Crystal	System	Functional	Remark	Transition-state energy of a proton's move on adsorption (relative to the separated reactants) [eV]
a-Ta₂O₅ slab with 4.7 surface OH per nm²	reaction O-H* + MoOCl4 → O-MoOCl3* + HCl, A = 1.27 nm² per cell	optB88-vdW//r2SCAN+rVV10	r2SCAN+rVV10 missed its lab check on barriers; a lower path may exist; a proton moves first, over the path's highest saddle; one patch of a glass that a learned potential made; the slab has a lower form	-1.24